First-principles data

formula; system; theory; remark; shortest Rh-Rh distance within the cluster [Å]; shortest distance to a surface O atom [Å]; net Bader charge on the cluster [e]; net Hirshfeld spin moment on the cluster [μB]; adhesion energy against the free cluster frozen in this shape (positive if bound) [eV]
cluster of 4 Rh atoms on the bare IrO₂(110) surface; lowest in energy among the heaped or upright isomers; r2SCAN+rVV10; the thin slab distorts; 2.37; 2.00; 1.25; 1.9; 9.14